Simulation summary

- Sr3Mg4Y (P4/mmm), neutral Sr self-interstitial, calculated in a cell of 32 atoms: SCAN+rVV10 DOS within ~0.4 eV of E_F 0.839 states/eV per atom
- PdAg2 (Pnma): r²SCAN DOS within ~0.4 eV of E_F 0.325 states/eV per atom
- TiCoSn (Pnma): LDA DOS within ~0.4 eV of E_F 0.598 states/eV per atom
- Pd9Ni2Te (P4/mmm), neutral Te-on-Pd antisite (site 4 of 4), 24-atom cell: GGA-PBEsol DOS within ~0.4 eV of E_F 1.246 states/eV per atom, spin polarization P close to the Fermi level -22.74 %, max. atomic spin moment m_s 0.661 μB
- NiAu4Ag (P4/mmm), neutral He at an interstitial site, calculated in a cell of 24 atoms: r²SCAN+rVV10 DOS within ~0.4 eV of E_F 0.555 states/eV per atom
- Sn2GeSi (P63mc), neutral Si on the Sn site (next to 1 Si and 3 Sn), calculated in a cell of 32 atoms: HSE06 DOS within ~0.4 eV of E_F 0.133 states/eV per atom
- FeRh4 (I4/mmm), neutral Rh vacancy (next to 12 Rh), 25-atom cell: r²SCAN (remark: not the ground state) DOS within ~0.4 eV of E_F 1.234 states/eV per atom, spin polarization P close to the Fermi level -4.97 %, max. atomic spin moment m_s 3.304 μB
- NbRhNi2 (Pmmn), Pd substituting for Rh, 1 in 8: GGA-PBEsol DOS within ~0.4 eV of E_F 0.656 states/eV per atom